Computed values

Q: What does DFT (r2SCAN) give for Hf7Co2As2 (Imm2)?
A: The electron occupation of the 5d subshell per hafnium atom is 3.0, the barycentre of the filled part of the Hf 5d band referenced to the Fermi energy is -2.20 eV, the electron occupation of the 3d subshell per cobalt atom is 7.8, the barycentre of the filled part of the Co 3d band referenced to the Fermi energy is -2.18 eV, the electron occupation of the 4s subshell per arsenic atom is 1.5 and the barycentre of the filled part of the As 4s band referenced to the Fermi energy is -11.89 eV.

Q: What does r2SCAN with spin–orbit coupling give for Sc4CoNi3 (P4/mmm, tetragonal)?
A: The orbital contribution to the Co magnetic moment with spins oriented along the c axis is 0.040 μ_B and the cobalt orbital moment m_orb for S ∥ a is 0.044 μ_B.